r²SCAN run on La3Sm9Sc7Ga9Al3SbO48 (space group R3) (remark: 4f levels left out) finished: calculated band gap = 2.06 eV
HSE run on Ca2O (space group Fm-3m) finished: calculated band gap = 1.05 eV
r2SCAN+rVV10 run on P4Se3 (space group P21/m) finished: calculated band gap = 1.94 eV
r2SCAN0 run on Rb2HfO3 (space group P21) finished: calculated band gap = 5.53 eV
r²SCAN run on Fe3Co2NiSi2 (space group P-4m2) finished: calculated band gap = 0.00 eV
r²SCAN run on Tl3MoF6 (space group I4/m) finished: calculated band gap = 0.90 eV
r²SCAN run on GaSeCl (space group Pnnm) finished: calculated band gap = 3.16 eV
G0W0 with spin-orbit coupling run on Pb2GeTa4O13 (space group P21) finished: calculated band gap = 4.17 eV